DFT results

Na2ThOs4Si2P2 (I4/mmm) / r2SCAN / net spin moment: 0.0 Bohr magnetons per atom
Zn3Se2S (Cc) / r2SCAN+rVV10 / net spin moment: 0.0 Bohr magnetons per atom
Ta2FeCo5Be2 (P4/mbm), elements: metals / r2SCAN / lowest formation energy of an AB + BA antisite defect pair: 0.95 eV
Ba31Se32 (Amm2) / r2SCAN+rVV10 / formation energy from the elements: -2.3 eV atom⁻¹
Ni2GeO4 (Imma) / r2SCAN+U / bulk modulus B0: 191 GPa [experiment: Ni2GeO4 (Fd-3m): bulk modulus = 203 GPa]
CsCl-type ScIr / r2SCAN / degree of current spin polarization (negative when minority-spin dominated): 0.00 % / lowest plasma frequency ωp along any direction: 3.57 eV / free-carrier plasma frequency along the direction where it is highest: 3.57 eV / ρλ product: 29.4 10⁻¹⁶ Ω m² / minimum ρλ over the transport axes: 29.4 10⁻¹⁶ Ω m² / product of bulk resistivity and mean free path along the least favourable axis: 29.4 10⁻¹⁶ Ω m²
MgPdSe (F-43m), (100) surface / r2SCAN / work function Φ: 4.0 eV
CsHfAsSe (P21/m) / HSE06 / calculated Eg^dir: 0.90 eV / calculated band gap with SOC: 0.73 eV
pyrite-type GeN2 / r2SCAN / electronic dielectric permittivity εel (r2SCAN meta-GGA): 6.70
KLa2AuO4 (P-3m1) / r2SCAN / calculated E_gap: 3.4 eV
MgVO2 (Fd-3m) / r2SCAN+U / calculated Eg^dir: 2.35 eV
CaCeV2O8 (I-4m2) / HSE06 / calculated Eg^dir: 3.35 eV / theoretical density: 4.18 g cm⁻³ / E_hull (compound itself excluded from the hull): -37 meV per atom